Calculated properties

formula & symmetry & case & theory & remark & result \\
\hline
β-Si$_{3}$N$_{4}$ & - & interstitial hydrogen, charge +1, C3 symmetry, local vibrational mode: the 3rd highest of 3, mostly of atoms other than the defect's H, 2-fold degenerate, in a phonon gap & HSE06 at r2SCAN's lattice & its lab check passed, but had no case like this; may lie within the host's longitudinal optical band & harmonic wavenumber ν̃ 771 1/cm \\
α-quartz SiO$_{2}$ & P3$_{2}$21 & silver substituting for silicon, ground-state configuration in each charge state & HSE06 & depends on the cell's size; not checked against measurements & V$_{rel}$ (q = -1, E$_{F}$ = VBM) 28.8 Å³; charge-state -1 relaxation volume, Fermi level pinned to the conduction band edge 12.0 Å³; change in formation energy per unit tensile biaxial strain in the (001) plane for charge state -1 with the Fermi level at the valence band maximum -71 meV/%; strain derivative of the defect formation energy for uniaxial stress along [100] (tensile strain positive), charge state -1, E$_{F}$ at the VBM, minimum over defect orientations -45 meV/%; max ∂E$_{form}$/∂ε for [100] uniaxial stress, tension positive, maximum taken over orientations, charge state q = -1, ε$_{F}$ = VBM -12 meV/% \\
SiMe2(NMe2)2 adsorbed on hydroxylated monoclinic HfO2(-111), with 2.3 terminal OH and 2.3 bridging OH per nm² & - & 0.76 intact molecules per nm² & r2SCAN+rVV10 & not checked against measurements & E$_{ads}$ (negative for stable adsorption) -1.40 eV \\
InGaZnO$_{4}$ in a low-density amorphous state at 5.53 g/cm³ & - & O atom (bonded to 1 In, 1 Ga and 1 Zn; 2.83 Å from the defect) (the higher in coupling of 2 such) at an O vacancy holding two H (charge 0; as two H on metals; the missing O was bonded to 3 In and 1 Ga; nearest metals Ga at 1.9 Å, In at 2.3 Å, In at 2.4 Å, In at 2.8 Å and In at 3.6 Å) & r2SCAN & such values missed their lab check; a learned potential made the glass; includes a lasting rearrangement of the glass; the sign means little, as η is near 1 & ¹⁷O quadrupole coupling constant (C_Q) 4.04 MHz; quadrupolar asymmetry 0.96 \\
one Hf atom on a free-standing 1H-MoS$_{2}$ sheet with an O impurity on one S site of the upper surface & - & - & rev-vdW-DF2 on r2SCAN+rVV10 geometries & not checked against measurements; from below, a trap on the path costs more to leave; assumes that the spin changes freely & permeation barrier through the sheet from the upper side, relative to the adsorption site where the atom lands 2.91 eV; crossing barrier from the lower face to the upper face, with the landed adatom as initial state 1.23 eV \\
gaseous SiMe & - & name: methylsilicon & B2GP-PLYP-D3(BJ)//ωB97X-D3(BJ) & not checked against measurements & vertical ionization energy 7.05 eV; adiabatic ionization energy 6.95 eV; vertical first electron affinity 0.67 eV; anion VDE 0.80 eV \\
dangling bond on an N atom bonded to three Ga, near the Si$_{3}$N$_{4}$–GaN(1$\bar{1}$00) interface & - & 1.0 Å into the GaN from interface 2, total charge 0, reaction: N• + H2 → N-H + H & r2SCAN & one path at one site in one model; a doubtful saddle; no saddle lies above both ends; more than one step, with one saddle converged; not checked against measurements & energy of the transition state with respect to the neutral dangling bond plus free H$_{2}$ 1.02 eV \\
single N-for-O substitution in an amorphous oxide with cation composition In:Ga:Zn = 3:2:1 & - & charge +1, as N bonded to an O, with O bonded to Zn at 1.98 Å, Zn at 2.20 Å, and N bonded to Ga at 1.94 Å, In at 2.13 Å, In at 2.23 Å & r2SCAN & a learned potential made the glass & O–N bond distance 1.499 Å; highest harmonic wavenumber of the defect with the host atoms frozen 819 1/cm; Bader effective charge of that O -0.84 e; Bader effective charge of that N -0.91 e \\